Formula & Symmetry & Case & Functional & Theoretical band gap [eV] \\
\hline
LaCd5Sr4 & P4/mmm & - & optB88-vdW & 0.00 \\
TiWCa2O6 & C2/m & - & DFT-HSE06 & 0.00 \\
AlSCl & R3m & uniaxial strain ε = -0.8% along [11-20] & HSE06+D3 & 4.84 \\
InRu4Nb3 & R-3m & (0001)-plane biaxial strain: -0.75% & HSE12s & 0.00 \\